Cd2SeSO6 in Pm; PBEsol; mean distance between the cadmium site and the 9 closest atoms: 2.598 angstrom